LC-ωPBE-D3(BJ)/SMD//B3LYP-D4 with no outer waters predicts that [Ga(H2O)6]3+ + Br- = [GaBr(H2O)5]2+ + H2O (aqueous) (remark: the same calculation in ωB97M-V/SMD missed its lab check; the method's mean absolute error on like measurements is 8.8 log units) has a log K for binding at 25 °C of 8.9.

HSE06 gives Ge incorporated on the Si sublattice (Ge_{Si}) in 4H-silicon carbide (ground-state configuration in each charge state) (remark: not checked against measurements) a formation energy relative to the unstrained crystal at -1.5% hydrostatic volume strain, defect charge 0 of 66 meV, a formation energy relative to the unstrained crystal at +1.5% hydrostatic volume strain, defect charge 0 of -64 meV, a ΔE_form (-2% biaxial strain, (001) plane, q = 0) of 163 meV, a ΔE_form (+2% biaxial strain, (001) plane, q = 0) of -150 meV, a formation energy relative to the unstrained crystal at -1% strain under [100] uniaxial stress, defect charge 0 of 31 meV and a formation energy relative to the unstrained crystal at +1% strain under [100] uniaxial stress, defect charge 0 of -31 meV.

r²SCAN gives an O atom (bonded to 1 In, 1 Ga and 1 Zn at 1.84 to 2.01 Å) in InGaZnO4 in the amorphous phase (no defects, quench #4) (remark: such values missed their lab check; a learned potential made the glass) a ¹⁷O NMR quadrupolar coupling parameter C_Q of 4.89 MHz and a ηQ of 0.55.

a collision-limit estimate on CCSD(T)//PBE0-D3(BJ) with Lindemann falloff predicts that the gas-phase reaction RuF3 → RuF2 + F (remark: not checked against measurements; spin-orbit coupling is treated only roughly) has a log10(k_max / s⁻¹) at 300 °C in 100 Pa N2, with k_max an upper bound on the rate constant of -14.3.